| Compound | Space group | Theory | Result |
|---|---|---|---|
| trigonal BaSnV₂O₈ | P3̄ | r2SCAN | elastic constant (C11) 58.0 GPa; elastic constant (C12) -7.3 GPa; elastic constant (C13) 27.8 GPa; elastic constant (C33) 90.9 GPa; elastic constant (C44) 35.8 GPa; elastic constant (C14) 7.9 GPa |
| triclinic Zr₂ON₂ | P1 | r2SCAN | elastic constant (C45) 6.6 GPa; elastic constant (C46) -0.3 GPa; elastic constant (C56) -0.2 GPa |
| triclinic C₉H₁₅NO₇S | P1 | r²SCAN+rVV10 | elastic constant (C45) 0.5 GPa; elastic constant (C46) 0.6 GPa; elastic constant (C56) 0.7 GPa |
| triclinic (H₆IO₆)(HSO₄) | P1̄ | r²SCAN+rVV10 | elastic constant (C11) 40.8 GPa; elastic constant (C12) 9.0 GPa; elastic constant (C13) 8.8 GPa; elastic constant (C22) 21.8 GPa; elastic constant (C23) 14.4 GPa; elastic constant (C33) 21.9 GPa |
| GdCuS2 | P21/c | r2SCAN | elastic constant (C44) 47.9 GPa; elastic constant (C55) 39.7 GPa; elastic constant (C66) 54.6 GPa; elastic constant (C15) 5.5 GPa; elastic constant (C25) -0.8 GPa; elastic constant (C35) -7.5 GPa |
| Y2FeCoSi2 | P-4m2 | r2SCAN | elastic constant (C11) 195 GPa; elastic constant (C12) 27.1 GPa; elastic constant (C13) 62.0 GPa; elastic constant (C33) 133 GPa; elastic constant (C44) 61.2 GPa; elastic constant (C66) 103 GPa |
| triclinic Sr₄CoMn₂O₉ | P1 | r²SCAN+U | elastic constant (C45) -1.1 GPa; elastic constant (C46) 3.9 GPa; elastic constant (C56) 1.4 GPa |
| orthorhombic PdPtS₂ | Pmmm | r2SCAN | elastic constant (C11) 166 GPa; elastic constant (C12) 51.0 GPa; elastic constant (C13) 110 GPa; elastic constant (C22) 206 GPa; elastic constant (C23) 114 GPa; elastic constant (C33) 280 GPa |
| trigonal La₆Ag₂Au | P3̄m1 | r2SCAN | elastic constant (C11) 64.1 GPa; elastic constant (C12) 37.9 GPa; elastic constant (C13) 28.8 GPa; elastic constant (C33) 79.1 GPa; elastic constant (C44) 15.5 GPa; elastic constant (C14) -1.0 GPa |
| trigonal LaMgAu₂Al₂ | P3̄m1 | r2SCAN | elastic constant (C11) 173 GPa; elastic constant (C12) 81.3 GPa; elastic constant (C13) 47.9 GPa; elastic constant (C33) 124 GPa; elastic constant (C44) 35.6 GPa; elastic constant (C14) -1.3 GPa |
| triclinic Li₅Nb₆O₁₈ | P1 | r2SCAN | elastic constant (C44) 66.8 GPa; elastic constant (C55) 69.9 GPa; elastic constant (C66) 68.9 GPa; elastic constant (C14) -2.6 GPa; elastic constant (C15) -11.6 GPa; elastic constant (C16) 3.9 GPa |
| Pb2MgUO6 | P21/c | r2SCAN | elastic constant (C46) 4.9 GPa |
| monoclinic BiSn₃Se₆ | P2₁/m | r²SCAN+rVV10 | elastic constant (C11) 37.4 GPa; elastic constant (C12) 29.0 GPa; elastic constant (C13) 24.5 GPa; elastic constant (C22) 85.8 GPa; elastic constant (C23) 18.4 GPa; elastic constant (C33) 35.1 GPa |
| monoclinic Ag₂Au₈Sn | C2/m | r2SCAN | elastic constant (C11) 151 GPa; elastic constant (C12) 120 GPa; elastic constant (C13) 106 GPa; elastic constant (C22) 151 GPa; elastic constant (C23) 120 GPa; elastic constant (C33) 171 GPa |
| orthorhombic CoIr₂ | Immm | r2SCAN | elastic constant (C11) 609 GPa; elastic constant (C12) 196 GPa; elastic constant (C13) 143 GPa; elastic constant (C22) 432 GPa; elastic constant (C23) 220 GPa; elastic constant (C33) 557 GPa |
| triclinic C₁₃H₁₁CuN₃O₅S | P1 | r²SCAN+rVV10 | elastic constant (C24) -2.7 GPa; elastic constant (C25) 0.6 GPa; elastic constant (C26) -0.1 GPa; elastic constant (C34) -1.7 GPa; elastic constant (C35) -0.8 GPa; elastic constant (C36) -0.1 GPa |
| orthorhombic Sr₂ZnSb₂ | Cmc2₁ | r²SCAN+rVV10 | elastic constant (C44) 18.0 GPa; elastic constant (C55) 30.1 GPa; elastic constant (C66) 35.0 GPa |
| orthorhombic Sc₆Cu₅Si | Cmmm | r2SCAN | elastic constant (C11) 169 GPa; elastic constant (C12) 45.6 GPa; elastic constant (C13) 75.3 GPa; elastic constant (C22) 165 GPa; elastic constant (C23) 69.5 GPa; elastic constant (C33) 147 GPa |
| C20H18N4 | P-1 | r²SCAN+rVV10 | elastic constant (C11) 20.9 GPa; elastic constant (C12) 13.2 GPa; elastic constant (C13) 9.4 GPa; elastic constant (C22) 31.2 GPa; elastic constant (C23) 17.5 GPa; elastic constant (C33) 18.8 GPa |
| monoclinic C₉H₇ClN₂S₂ | P2₁ | r²SCAN+rVV10 | elastic constant (C44) 4.5 GPa; elastic constant (C55) 1.4 GPa; elastic constant (C66) 7.1 GPa; elastic constant (C15) 0.5 GPa; elastic constant (C25) 0.6 GPa; elastic constant (C35) -0.9 GPa |
| monoclinic BaZn(SeO₃)₂ | P2₁/c | r2SCAN | elastic constant (C46) -1.4 GPa |
| Co2Mn3S8 | C2/m | r2SCAN | elastic constant (C11) 156 GPa; elastic constant (C12) 39.7 GPa; elastic constant (C13) 23.1 GPa; elastic constant (C22) 164 GPa; elastic constant (C23) 24.3 GPa; elastic constant (C33) 62.8 GPa |
| monoclinic Sr₂SmNbO₆ | P2₁/c | r2SCAN | elastic constant (C44) 73.9 GPa; elastic constant (C55) 64.0 GPa; elastic constant (C66) 82.2 GPa; elastic constant (C15) -1.6 GPa; elastic constant (C25) 10.1 GPa; elastic constant (C35) -11.7 GPa |
| Rh3Zn2Si | Cmmm | r2SCAN | elastic constant (C11) 350 GPa; elastic constant (C12) 149 GPa; elastic constant (C13) 159 GPa; elastic constant (C22) 354 GPa; elastic constant (C23) 156 GPa; elastic constant (C33) 307 GPa |